{"compound": "Au2CuSn4", "space_group": "R-3m, No. 166", "system": "in the Au2AgSn4 lattice", "method": "r2SCAN+SOC", "density of states N(E) averaged over approximately E_F ± 0.2 eV [states/eV per atom]": 0.396}
{"compound": "BaAu3Si", "space_group": "P4/nmm, No. 129", "method": "DFT-LDA", "remark": "doubtful: it includes the strain energy of another functional's geometry", "heat of formation [eV/atom]": -0.56}
{"compound": "Cd2OSe", "space_group": "I-42d, No. 122", "system": "at 2 GPa", "method": "GGA-PBEsol", "V/N [Å^3/atom]": 20.8}
{"compound": "Zr2PdNi3In2", "space_group": "P-4m2", "method": "vdW-DF3-opt1", "density of states N(E) averaged over approximately E_F ± 0.2 eV [states/eV per atom]": 0.746}
{"compound": "LaSnSbO6", "space_group": "P-31c, No. 163", "method": "HSE", "total-energy difference E − E(ordered P312) [meV atom⁻¹]": -0.344}
{"compound": "CS14", "space_group": "R-3m", "method": "r2SCAN-L", "electron band mass [m_0]": 0.74}
{"compound": "CeZnCd", "space_group": "P-62m", "method": "MACE-MPA-0 (machine-learned potential)", "elastic tensor component C44 [GPa]": 39.60, "Hill-averaged Poisson ratio": 0.266, "v_L (polycrystal) [km s⁻¹]": 3.377, "v_t (polycrystal) [km s⁻¹]": 1.908, "θ_D from elastic constants [K]": 220.4}
{"compound": "KBaHgSb", "space_group": "P4/nmm, No. 129", "method": "HSE", "calculated VBM–CBM gap [eV]": 1.24}
{"compound": "B19 MoRh", "space_group": "Pmma, No. 51", "method": "DFT-LDA", "density of states N(E) averaged over approximately E_F ± 0.2 eV [states/eV per atom]": 0.795, "mean Fermi speed [10⁵ m/s]": 5.044}
{"compound": "MnFe2PtPd2", "space_group": "P4mm", "system": "on the lattice of MnFe2PtNi2", "method": "HSE03", "density of states N(E) averaged over approximately E_F ± 0.4 eV [states/eV per atom]": 0.389, "largest atomic spin magnetic moment [μ_B]": 4.084}
{"compound": "Ti3Rh2Cu2Al", "space_group": "Pmm2, No. 25", "system": "(001) biaxial strain, ε = +2.4%", "method": "MS-B86bl", "density of states N(E) averaged over approximately E_F ± 0.2 eV [states/eV per atom]": 0.892}
{"compound": "MnCoNi2", "space_group": "Pmmm, No. 47", "system": "(001) biaxial strain, ε = +1.5%", "method": "MEAM (force field)", "V/N [Å^3/atom]": 11.5}